Calculations on the nearest metal to an H on metal at an O vacancy holding one H (charge -1; with two electrons trapped on metals) in a-InGaZnO (In:Ga:Zn = 4:1:1) with HSE06 ΔSCF on r2SCAN geometries (remark: not checked against measurements; a learned potential made the glass; without the cell's charged background, about 0.2 eV higher per unit of positive charge; most sites may ionize in a larger cell; some sites include a lasting rearrangement of the glass; most sites are probably less stable than at charge +1) yield an average Zn 2p binding energy shift for 6 sites occupied by Zn, with respect to the Zn average in the defect-free film of -0.11 eV, a minimum Zn 2p core-level binding-energy shift over 6 Zn sites (relative to the Zn mean in the defect-free film) of -0.40 eV and a shift in Zn 2p core-electron binding energy (ΔCEBE) from the Zn average of the film without defects, maximum of 6 zinc sites of 0.52 eV. With HSE06 ΔSCF on r2SCAN geometries, we obtain for a Zn atom (neighbours O at 2.01, 2.02 and 2.06 Å; H at 1.69 Å; nearest metal Zn at 2.88 Å; 1.69 Å from the defect) at an O vacancy holding one H (charge +1; as H on metal; the missing O was bonded to 1 Ga and 3 Zn; nearest metals Zn at 1.8 Å, Zn at 1.8 Å, Zn at 2.7 Å, Zn at 2.9 Å and Ga at 2.9 Å) in amorphous In-Ga-Zn oxide (In:Ga:Zn = 1:3:6) (remark: not checked against measurements; a learned potential made the glass; includes a lasting rearrangement of the glass; without the cell's charged background, about 0.2 eV higher per unit of positive charge) a Zn 2p core-level binding energy shift relative to the Zn average in the defect-free film of 0.46 eV. With r2SCAN ΔSCF, we obtain for a Zn atom (neighbours O at 2.07, 2.10, 2.13 and 2.27 Å; H at 1.67 Å; nearest metal In at 2.80 Å; 1.67 Å from the defect) at an O vacancy with one H 4.2 Å away (charge -1; as H on metal; the missing O was bonded to 1 In and 3 Zn; the metals nearest to the vacant site are Ga at 1.5 Å, In at 1.8 Å, Zn at 2.5 Å, Zn at 2.6 Å and Zn at 3.3 Å) in a-InGaZnO (In:Ga:Zn = 1:1:4) (remark: not checked against measurements; a learned potential made the glass; metals trap two of the electrons, and in HSE06 such forms are almost never as stable as charge +1; without the cell's charged background, about 0.2 eV higher per unit of positive charge) a Zn 2p core-level binding energy shift relative to the Zn average in the defect-free film of 0.35 eV. With r2SCAN ΔSCF, we obtain for a Zn atom (with a share of the trapped electrons; neighbours O at 2.06, 2.16, 2.21, 2.22 and 2.41 Å; nearest metal Ga at 2.56 Å; 5.58 Å from the defect) at interstitial H (charge -1; as a hydroxyl; nearest metals Ga at 2.4 Å, Ga at 2.6 Å, Zn at 2.7 Å, Ga at 2.8 Å and In at 3.0 Å) in amorphous In-Ga-Zn oxide (In:Ga:Zn = 1:4:1) (remark: not checked against measurements; a learned potential made the glass; it may ionize in a larger cell; metals trap two of the electrons, and in HSE06 such forms are almost never as stable as charge +1; without the cell's charged background, about 0.2 eV higher per unit of positive charge) a Zn 2p core-level binding energy shift relative to the Zn average in the defect-free film of -0.28 eV. With HSE06 ΔSCF on r2SCAN geometries, we obtain for a Zn atom (neighbours O at 1.92, 1.93 and 1.98 Å; H at 1.75 Å; nearest metal Ga at 2.96 Å; 1.75 Å from the defect) at an O vacancy holding two H (charge 0; as two H on metals; the missing O was bonded to 4 In; nearest metals In at 2.1 Å, In at 2.2 Å, In at 2.4 Å, In at 2.6 Å and In at 3.8 Å) in a-InGaZnO (In:Ga:Zn = 3:1:1) (remark: not checked against measurements; a learned potential made the glass; the structure isn't a minimum in HSE06) a Zn 2p core-level binding energy shift relative to the Zn average in the defect-free film of 0.05 eV. Calculations on a Zn atom (neighbours O at 1.90, 1.92 and 1.92 Å; nearest metal Zn at 3.12 Å; 2.57 Å from the defect) at an O vacancy (charge +2; the missing O was bonded to 1 Ga and 3 Zn; nearest metals Zn at 2.0 Å, Zn at 2.4 Å, Zn at 2.6 Å, Ga at 2.6 Å and Zn at 3.0 Å) in amorphous GaZnO_x (Ga/Zn = 1/5) with LAK ΔSCF on r2SCAN geometries (remark: not checked against measurements; a learned potential made the glass; without the cell's charged background, about 0.2 eV higher per unit of positive charge) yield a Zn 2p core-level binding energy shift relative to the Zn average in the defect-free film of 0.77 eV. With PBEsol ΔSCF on HSE06 geometries, we obtain for a Zn atom (bonded to 3 O at 1.86 to 1.91 Å; 2.9 Å from the defect's centre; 5.9 Å into the amorphous InGaZn4O7 from the interface) at an O vacancy (charge +2; 5.5 Å into the amorphous InGaZn4O7 from the interface) in a stack of amorphous InGaZn$_{4}$O$_{7}$ with an amorphous HfO$_{2}$ overlayer (remark: atoms' shifts narrowly missed their lab check; one small model of the interface; includes a wider rearrangement of the stack) a Zn 2p CLS vs. mean BE inside defect-free a-InGaZn$_{4}$O$_{7}$ of 1.03 eV, a zinc 2p chemical shift excluding final-state screening, referred to the average photoemission line inside the amorphous InGaZn$_{4}$O$_{7}$ film without the defect of 1.16 eV and a core-hole relaxation contribution to the Zn 2p chemical shift vs. the defect-free a-InGaZn$_{4}$O$_{7}$ interior average of -0.13 eV. With PBEsol ΔSCF on HSE06 geometries, we obtain for a Zn atom (bonded to 1 N at 1.90 Å and 3 O at 1.96 to 2.18 Å; bonded to the added N; 0.1 Å into the amorphous Al2O3 from the interface) at an O vacancy with 2 N in place of 2 O beside it (charge 0; 0.7 Å into the amorphous Al2O3 from the interface) in a stack of amorphous InGaZn$_{4}$O$_{7}$ with an amorphous Al$_{2}$O$_{3}$ overlayer (remark: atoms' shifts narrowly missed their lab check; one small model of the interface; includes a wider rearrangement of the stack; atoms move off their sites) a Zn 2p core-level shift (CLS) referenced to the same atom in the defect-free cell of 0.21 eV, an initial-state Zn 2p binding energy shift relative to the same atom in the defect-free structure of 0.59 eV and a final-state component of the Zn 2p CLS vs. the same atom in the defect-free cell of -0.38 eV. With r2SCAN ΔSCF on HSE06 geometries, we obtain for a Zn atom (bonded to 4 O at 1.88 to 2.02 Å; 1.5 Å from the defect's centre; 2.3 Å into the amorphous In3GaZn2O8 from the interface) at an In vacancy with added H (charge -2; 2.3 Å into the amorphous In3GaZn2O8 from the interface) in a stack of amorphous Al2O3 on amorphous In3GaZn2O8 (remark: atoms' shifts narrowly missed their lab check; one small model of the interface; includes a wider rearrangement of the stack; atoms move off their sites) a Zn 2p core-level shift (CLS) referenced to the same atom in the defect-free cell of -0.59 eV. With PBEsol ΔSCF on r2SCAN geometries, we obtain for P on S's site in zinc-blende ZnS (F-43m) (charge +3, atom: Zn with 3 S at 2.20 to 2.61 Å and 1 P at 2.35 Å, 2.4 Å from the defect) (remark: such values missed their lab check, which had only other elements) a ΔBE(Zn 2p) vs. defect-free bulk of 1.41 eV. With LAK ΔSCF on r2SCAN geometries, we obtain for a Zn atom (with a share of the trapped electrons; neighbours O at 1.98 and 1.98 Å; H at 1.94 Å; nearest metal Ga at 2.49 Å; 1.23 Å from the defect) at an O vacancy holding one H (charge -1; as H on metal; the missing O was bonded to 1 Ga and 2 Zn; nearest metals Zn at 1.2 Å, Zn at 1.8 Å, Ga at 1.9 Å, Zn at 3.3 Å and Ga at 3.8 Å) in amorphous InGaZnO4 of low density (5.53 g/cm³) (remark: not checked against measurements; a learned potential made the glass; it may ionize in a larger cell; metals trap two of the electrons, and in HSE06 such forms are almost never as stable as charge +1; without the cell's charged background, about 0.2 eV higher per unit of positive charge) a Zn 2p core-level binding energy shift relative to the Zn average in the defect-free film of -0.33 eV. Calculations on a Zn atom (with a share of the trapped electrons; neighbours O at 1.97, 2.04 and 2.13 Å; nearest metal In at 2.57 Å; 2.4 Å from the defect) at interstitial H (charge -1; as a hydroxyl; nearest metals Zn at 2.4 Å, Zn at 2.4 Å, Zn at 2.4 Å, Ga at 2.6 Å and In at 2.7 Å) in a-InGaZnO (In:Ga:Zn = 1:3:2) with LAK ΔSCF on r2SCAN geometries (remark: not checked against measurements; a learned potential made the glass; metals trap two of the electrons, and in HSE06 such forms are almost never as stable as charge +1; includes a lasting rearrangement of the glass; without the cell's charged background, about 0.2 eV higher per unit of positive charge) yield a Zn 2p core-level binding energy shift relative to the Zn average in the defect-free film of -0.50 eV.